Formula  Symmetry  Case  experiment  Method  Result
CsMgCl3  R-3m  -  CsMgCl3 (hexagonal, CsNiCl3 type, P63/mmc): density 3.09 g/cm³ (single crystal, X-ray density)  PBEsol  density 3.266 g/cm³; mean distance to the nearest neighbour 2.710 Å; lattice constant a 7.191 Å; lattice constant c 26.93 Å; mean distance from the Mg site to its 6 nearest neighbours 2.494 Å
rutile O2Sn  P4_2/mnm  -3% uniaxial strain parallel to [001]  -  PBEsol  lowest optical phonon at the zone centre (negative if imaginary) 96.22 cm⁻¹